Computed values

Task: estimate the r2SCAN+rVV10 result for the band of the Ge-H stretch of GeH bonded to three Si (one mode per cell) at the reacting site before the step H* + H* → H2(g) (at two bonded surface atoms (Si-H and Ge-H)) on H-covered Si(110) (1.3 nm² cell).
Answer: harmonic vibrational frequency 2063 1/cm, Morse-estimated fundamental ν01 1982 1/cm and harmonic wavenumber after deuteration (H → D) 1468 1/cm